Simulation summary

Calculations on Pb2SnSiCl12 (C2) with optB88-vdW (remark: doubtful: the cell and its end members may not have kept one structure) yield an E_mix (ref. PbSiCl₆ and PbSnCl₆, both P312) of -0.237 meV atom⁻¹.